r2SCAN+rVV10 predicts that tetragonal CsN₃ has a heat of formation of -0.25 eV atom⁻¹. Measurements on it find a formation enthalpy of -2.4 kcal/mol (298 K).
r2SCAN+rVV10 gives TiInTe₂ (R3̄m) a heat of formation of -0.57 eV atom⁻¹.
r2SCANh predicts that CaMgInSiSb (P3m1) has a heat of formation of -0.55 eV atom⁻¹.
DFT (r2SCAN) gives GaNi₂Ge₃ (R3m) a heat of formation of -0.20 eV atom⁻¹.
DFT (r2SCAN) gives SnRuCoMn (F4̄3m) a heat of formation of -0.14 eV atom⁻¹.
hybrid DFT (HSE06) predicts that LuTeBr (Pmmn) has a heat of formation of -1.76 eV atom⁻¹.
hybrid DFT (HSE06) predicts that KAgGeF6 (P321) has a heat of formation of -2.45 eV atom⁻¹.
r2SCAN+rVV10 predicts that Ag₂KSbS₄ (I4̄2m) has a heat of formation of -0.48 eV atom⁻¹.
DFT (r2SCAN) gives Al₃GaO₆ (R3̄) a heat of formation of -2.88 eV atom⁻¹.
hybrid DFT (HSE06) gives Bi₂Ag₄O₅ (Pnna) a heat of formation of -0.53 eV atom⁻¹.
r2SCAN+U gives Ba2Sr2Ni8CrV7O32 (P1) a heat of formation of -2.25 eV atom⁻¹.
DFT (r2SCAN) predicts that ZnCuSi₃N₅ (P2₁) has a heat of formation of -0.88 eV atom⁻¹.
DFT (r2SCAN) predicts that Pt4Cu2ZnAl (Cmmm) has a heat of formation of -0.60 eV atom⁻¹.
DFT (r2SCAN) gives In₂PtLa (Cmcm) a heat of formation of -0.90 eV atom⁻¹.
DFT (PBEsol) gives Au₃W₈Ti₄ (I4/mmm) a heat of formation of -0.21 eV atom⁻¹.
r2SCAN+rVV10 predicts that Rh₄Pt₃Se₁₃ (P3) has a heat of formation of -0.43 eV atom⁻¹.
DFT (r2SCAN) predicts that Hg₃Ge₂₀Si₃ (Pm3̄n) has a heat of formation of 0.05 eV atom⁻¹.
hybrid DFT (HSE06) predicts that Be₂Sr₃O₃Te₂ (R32) has a heat of formation of -2.49 eV atom⁻¹.
DFT (r2SCAN) predicts that Hg₂Au₂Pd₄Sb (Cmmm) has a heat of formation of -0.22 eV atom⁻¹.
DFT (r2SCAN) predicts that W₈Ti₂CsSi₂₀N₄₀ (Pm) has a heat of formation of -1.14 eV atom⁻¹.
DFT (r2SCAN) predicts that Ga₉Cd₂Ca₃ (Immm) has a heat of formation of -0.39 eV atom⁻¹.
DFT (r2SCAN) predicts that CdCa₃Te₄O₁₆ (P2) has a heat of formation of -1.77 eV atom⁻¹.
r2SCANh gives TaTi₂P₆TeO₂₄ (R3) a heat of formation of -2.51 eV atom⁻¹.
DFT (r2SCAN) predicts that Al₂ScB₄ (R3̄m) has a heat of formation of -0.40 eV atom⁻¹.